Computed values

Calculations on ZnPtTeO6 in P42nm, no. 102 (at 300 K) with r²SCAN yield a cubic forces at classical thermal displacements percent of harmonic of 13, a four phonon percent of heat carrying phonons scattering of 7 and a tunnelling percent of conductivity of 2. With r2SCAN+rVV10, we obtain for Li2HgGeSe4 in I-42m (at 300 K) a cubic forces at classical thermal displacements percent of harmonic of 23, a four phonon percent of heat carrying phonons scattering of 28 and a tunnelling percent of conductivity of 5.